Computed values

[LAK on r2SCAN geometries] amorphous Ga-Zn oxide (Ga:Zn = 2:1), O atom (bonded to 3 Ga; 3.32 Å from the defect) at an O vacancy (charge 0; the missing O was bonded to 2 Ga and 2 Zn; nearest metals Zn at 1.6 Å, Zn at 1.6 Å, Ga at 1.9 Å, Ga at 2.5 Å and Ga at 3.5 Å) (remark: such values missed their lab check; a learned potential made the glass): quadrupole coupling C_Q of ¹⁷O = 3.76 MHz